| Crystal | Space group | Method | Result |
|---|---|---|---|
| Hf3RhFe2Al3 | P-62m | DFT (r2SCAN) | lattice parameter a 7.043 angstrom; lattice parameter c 3.301 angstrom; density ρ 9.733 g cm⁻³; average distance from each atom to its closest neighbor 2.590 angstrom |
| Ca2Sc2O5 | #12 | DFT (PBEsol) | E_f -3.3 eV per atom |